Simulation summary

We ran PET-OMat-S (machine-learned potential) on the (100) surface of YMoO3 (Pnma) (11.8 Å film) (remark: not the ground state) and found that its E_surf is 1.43 J/m^2.
When the Re_{Ge} defect in CuAl2-type iron digermanide (site fraction 1/16) is calculated with optB86b-vdW (remark: doubtful: it includes the strain energy of another functional's geometry), the substitutional energy is 1.72 eV.